Computed values

Compound, Space group, Case, Functional, Remark, Result
amorphous In-Ga-Zn oxide (In:Ga:Zn = 10:1:1), -, "O atom (bonded to 3 In and 1 Zn; 2.71 Å from the defect) at an O vacancy holding one H (charge -1; as H on metal; the missing O was bonded to 4 In; nearest metals In at 1.7 Å, In at 1.9 Å, In at 2.6 Å, In at 2.6 Å and In at 4.0 Å)", r²SCAN, "not checked against measurements; a learned potential made the glass; it may ionize in a larger cell; metals trap two of the electrons, and in HSE06 such forms are almost never as stable as charge +1; without the cell's charged background, about 0.2 eV higher per unit of positive charge; with the core hole its sign may differ", "O 1s binding energy shift in the initial-state approximation, relative to the O mean in the pristine film 0.39 eV; change in the atom's initial-state O 1s binding energy on introducing the defect -0.17 eV"
(100) facet of LiF, -, "ligand transfer F* + Al(CH3)2(OCH3) → OCH3* + AlF(CH3)2, which hands OCH3 to a top Li atom (originally bonded to 5 F), simulation cell with a 1.18 nm² cross-section parallel to the surface", ωB97M-V//r2SCAN+rVV10, not checked against measurements, "E_ads of the reactant prior to reaction (more negative = stronger binding) -1.49 eV; energy change of reaction, separated reactants to products after desorption 0.41 eV; energy of the adsorbed product state with respect to the separated reactants -0.93 eV; product desorption energy 1.35 eV"
C, "Fd-3m, cubic", "complex of substitutional nitrogen and substitutional aluminum, +1 charge state, S = 1/2, symmetry close to Cs", PBEsol on HSE06 geometries, probably depends on the cell's size, integrated spin density summed over all Al sites 0.04 electrons; integrated spin density summed over all C sites 0.95 electrons; integrated spin density summed over all N sites 0.00 electrons
a-In-Zn-O (cation ratio In:Zn = 2:1), -, "H atom (of a hydroxyl; nearest O at 0.976 and 1.81 Å; its O has Zn at 1.91 Å (which has 4 O), In at 2.30 Å (6 O)) at interstitial H (charge +1; as a hydroxyl; nearest metals Zn at 2.4 Å, In at 2.6 Å, In at 2.8 Å, In at 2.9 Å and In at 3.0 Å)", HSE06 on r2SCAN geometries, "such values missed their lab check, which had only other elements; a learned potential made the glass; the structure isn't a minimum in HSE06", ²H quadrupole coupling constant C_Q 0.256 MHz; EFG asymmetry parameter η 0.09